crystal & symmetry & theory & Pugh's ratio B/G & v$_{l}$ [km s⁻¹] & transverse sound velocity [km s⁻¹] & mean acoustic wave velocity [km s⁻¹] & Debye characteristic temperature [K] & κ$_{L}$,min [W/(m K)] \\
\hline
monoclinic PdSe$_{6}$Cl$_{2}$ & P2$_{1}$/c & r2SCAN+rVV10 & 2.65 & 2.65 & 1.33 & 1.49 & 150 & 0.34 \\